Calculated properties

Formula & Space group & System & Theory & Remark & Result \\
\hline
monoclinic ZrO$_2$ & P2$_1$/c, no. 14 & Y$_\text{Zr}$–Ta$_\text{Zr}$ pair, charge -1, spin 1/2, about C1 symmetry, nucleus: Y with 7 O at 2.18 to 2.37 Å, part of the defect, 3.34 Å from the atom with the most spin & PBEsol on HSE06 geometries & hardly checked against measurements for such a metal; the isotropic part lacks core polarization & isotropic ⁸⁹Y hyperfine coupling a -0.41 MHz; axial ⁸⁹Y hyperfine coupling b (A∥ = a + 2b) -0.15 MHz \\
V_O defect in the interface region of a-La$_2$O$_3$ on a-SiO$_2$ & - & 6.1 Å into the amorphous La2O3 from interface 1, at a site bonded to 4 La & HSE06 & one site in one model; a nearby site is lower; a lower state of another sort isn't counted; includes a wider rearrangement of the stack; not converged with the cell's size; a lower structure may be missing; this method missed its lab check & transition level above valence band of amorphous La2O3 (+2/+1) 3.27 eV; transition level below conduction band of amorphous La2O3 (+2/+1) 1.46 eV; transition level above valence band of amorphous SiO2 (+2/+1) 5.43 eV; transition level below conduction band of amorphous SiO2 (+2/+1) 2.04 eV \\
HfSiO$_4$ & I4$_1$/amd, no. 141 & P$_\text{Si}$–N$_\text{O}$ pair, charge +1, Cs symmetry, atom: the defect's P, with 3 O and 1 N as neighbours & r2SCAN & - & single-atom (Einstein) wavenumber (stiffest axis, with all other atoms held) 781 cm-1; single-atom (Einstein) wavenumber (middle axis, with all other atoms held) 692 cm-1; single-atom (Einstein) wavenumber (softest axis, with all other atoms held) 662 cm-1 \\
heavily zirconium-doped GaN (P63mc, 2.78% of the gallium replaced, 1.2×10²¹ dopant atoms/cm³) & - & periodic array of neutral dopants, at the undoped r2SCAN lattice, no spin-orbit coupling & HSE06 on r2SCAN geometries & this method missed its lab check & Fermi level above the valence band edge 4.491 eV; rise of the absorption edge 1.491 eV; optical effective mass of the electrons 0.449 m_e; unscreened plasma energy 1.94 eV \\
PtCoO$_2$ & R$\bar{3}$m, no. 166 & delafossite structure, in shear on (0001) along [01-10], other stresses relaxed & RPBE & - & true shear stress (at 1.4% shear strain) 1.07 GPa; true shear stress (at 3.5% shear strain) 2.69 GPa; true shear stress (at 7% shear strain) 5.38 GPa; true shear stress (at 10.5% shear strain) 8.10 GPa; true shear stress (at 14% shear strain) 10.9 GPa; true shear stress (at 17.5% shear strain) 13.8 GPa \\
Ru(0001), with a quarter layer of O in hcp hollows (2×2) & - & recoil ejection of Ru from the surface, kick along the outward normal to the Ru atom, which has 10 Ru-Ru and 1 Ru-O bonds to the surface and lies 1.14 Å below the highest atom, 1.01 nm² cell at 0 K & r2SCAN molecular dynamics & this method missed its lab check on differences between elements' cohesive energies; it probably has to squeeze past another atom; from the kinematics of one elastic head-on hit from behind, so not a sputtering threshold & minimum He ion energy to give the threshold recoil 62.8 eV; minimum Ne ion energy to give the threshold recoil 16.6 eV; minimum Ar ion energy to give the threshold recoil 11.3 eV; minimum Kr ion energy to give the threshold recoil 9.29 eV; minimum Xe ion energy to give the threshold recoil 9.37 eV; minimum electron energy to give the threshold recoil 322 keV \\
bare GaN(10$\bar{1}$0) surface & - & ordered monolayer of the thiol C11H22S (R-SH → RS* + H*, R = undec-10-enyl, H* on a surface anion), 2.43 molecules per nm², 2 per cell & rev-vdW-DF2 & - & number of gauche bonds in the tails 0 per cell; mean number of bonds to the surface 1.5 per molecule; mean bond length from the molecule's S to the surface's Ga 2.42 Å \\
non-crystalline In–Ga–Zn oxide with [In]:[Ga]:[Zn] = 4:1:1 & - & O atom (neighbours In at 2.04 Å (which has 6 O), In at 2.07 Å (5 O), In at 2.18 Å (6 O)), defect-free, quenched sample 6 & HSE06 ΔSCF on r2SCAN geometries & not checked against measurements; a learned potential made the glass & core-level O 1s binding-energy shift (relative to its element's mean in the defect-free film) -0.31 eV \\
aqueous oxidation of the Ge-H bond of GeH2(GeH3)-H (a cluster model of germanium) by peracetic acid with HF & - & 3 further explicit waters, etchant at 1 mol/L, its parts already together, one-step oxidation & LC-ωPBE-D3(BJ)/SMD//B3LYP-D4 & this method missed its lab check & Gibbs energy of the reactant complex relative to the separated reactants (25 °C) 22.6 kJ/mol; Gibbs energy of the transition state relative to the separated reactants (Ge-O forms, H-O forms, Ge-H breaks, O-O breaks and 2 H transfers, 25 °C) 147.9 kJ/mol; Gibbs energy of the product complex relative to the separated reactants (25 °C) -360.1 kJ/mol \\
amorphous Ga-Zn oxide (Ga:Zn = 5:1) & - & O atom (bonded to 3 Ga; 3.09 Å from the defect) at an O vacancy with one H 2.2 Å away (charge -1; as H on metal; the missing O was bonded to 2 Ga and 1 Zn; the metals nearest to the vacant site are Ga at 1.6 Å, Ga at 1.7 Å, Zn at 2.4 Å, Ga at 3.0 Å and Ga at 3.1 Å) & LAK on r2SCAN geometries & such values missed their lab check; a learned potential made the glass; metals trap two of the electrons & quadrupole coupling C_Q of ¹⁷O 3.41 MHz \\
CsCl-type IrAl(110)–rock-salt TaN(111)–CsCl-type IrAl(110) trilayer with 7 atomic planes of N-terminated TaN & - & listed from the bottom up, matched at 8:12:8 surface cells, strained by up to 3.2%, each crystal's close-packed rows turned from the last one's by 7° then 7° & PBEsol + Landauer transport & the same calculation in r2SCAN missed its lab check on sharp joins of pure metals; an idealized interface; a form of nearly equal energy has another resistance; a layer is distorted or partly rebuilt; this functional has a lower form; tunneling, so only an order of magnitude & specific resistance 351 fΩ m²; mean electron reflection probability 99.1 %; Landauer conductance per area 0.002824 ×10¹⁵ S/m² \\
beta-Ga$_2$O$_3$ & - & S$_\text{O}$–Be$_\text{Ga}$ pair, charge +1, on the Ga site with 4 O at 1.84 to 1.87 Å and the O site with 3 Ga at 1.84 to 1.94 Å, atom: Be with 3 O at 1.60 to 1.65 Å and 1 S at 2.14 Å, part of the defect & r2SCAN ΔSCF & such values missed their lab check, which had only other elements; functionals differ on Be's initial-state shifts & initial-state part of the Be 1s shift (relative to Be on Ga's site at charge -1) 0.68 eV; final-state (screening) part of the Be 1s shift (relative to Be on Ga's site at charge -1) -0.22 eV \\